bare Rh(111), surface Rh atom (bonded to 9 Rh, and to C of the adsorbate; 0.1 Å above the adsorbate-free surface's top heavy atom) beside the adsorbed product of the step RuCp2 → Ru(C5H5)* + C5H5*, coverage 1.01 per nm² / RPBE ΔSCF on r2SCAN+rVV10 geometries (remark: its lab check passed, but had no case like this; the product may have lower forms) / core-level Rh 3d5/2 binding energy (from the Fermi level, calibrated to one measured line): 307.01 eV / core-level Rh 3d5/2 binding-energy shift (relative to the substrate's own line): -0.21 eV